Crystal	Symmetry	Method	Result
Ca3PtGe3	C2/m	r2SCAN	absorption of a small sphere in water (400 to 700 nm) 13 μm²/μm³; absorption of a small sphere in water (700 to 1350 nm) 8.7 μm²/μm³
tetragonal La7Pd2Zn	P4/mbm, #127	r2SCAN	electrons per atom (filled shells, La 5d) 2.3; band centre from the Fermi level (filled shells, La 5d) -1.24 eV; electrons per atom (filled shells, La 4f) 0.1; band centre from the Fermi level (filled shells, La 4f) -1.24 eV; electrons per atom (filled shells, Pd 4d) 9.2; band centre from the Fermi level (filled shells, Pd 4d) -3.48 eV